When the gas-phase reaction ZnHEt → ZnH + Et is calculated with PBE0-D3(BJ) (remark: the same calculation in ωB97M-V missed its lab check), the reaction enthalpy for bond cleavage at 298 K is 267.5 kJ/mol and the ΔS(298 K, 1 bar) for the reaction is 162 J/(mol K). When a complex of a Hf substitutional on Si and a H interstitial (Hf_Si–H_i) in alpha-quartz SiO2 (charge -1, C1 symmetry) is calculated with r²SCAN, the H–Si bond length at the defect (72-site supercell, single k-point) is 1.744 Å and the total spin moment m_spin is 0 μ_B. When oxygen-deficient Al-doped rutile TiO2 (2 Ti-site Al and 1 O vacancy in 16 f.u.) (lowest arrangement found, (110) film clamped to the lattice of RuO2, space group Cm, the ideal rutile cell's axes a ≤ b) is calculated with r²SCAN+rVV10 (remark: not checked against measurements; the rutile cell can't hold a distortion that may lower it; for one orientation of the dopants; the cell is polar, so this may be a frozen ferroelectric's response; undoped rutile TiO2 comes out much too soft; includes local shifts around the defects), the ionic polarization calculated from formal charges is 21.1 μC/cm². When the aqueous cleavage of the Ga-O bond of Ga(OH)2(H2O)-OIn(OH)2(H2O) (a cluster model of an oxide of In, Ga, Zn or Sn, such as IGZO or ITO) by HF2⁻ (3 further explicit waters, etchant at 1 mol/L, a path on which the metal first binds the new group) is calculated with ωB97M-V/SMD//B3LYP-D4 (remark: this method missed its lab check; no saddle was found, so a constrained structure stands in for it; includes the metal's uptake of water; the metal may hold too few waters; forms with a further bridge, which can be much lower, were left out), the G_rel of the 3rd TS (Ga-O bond-breaking step, T = 25 °C, zero at isolated reactants) is -35.0 kJ/mol.